With r2SCAN meta-GGA, we obtain for Pb3Sn (space group P-4m2, tetragonal) a mean atomic volume of 40 Å^3/atom.

Calculations on GeSi2C3 (space group Imm2, orthorhombic) with DFT (PBE) yield a lattice parameter a of 2.941 angstrom, a b-axis length of 3.217 angstrom, a lattice parameter c of 14.35 angstrom, a crystallographic density D_x of 4.033 g cm⁻³ and an average distance from each atom to its closest neighbor of 1.837 angstrom.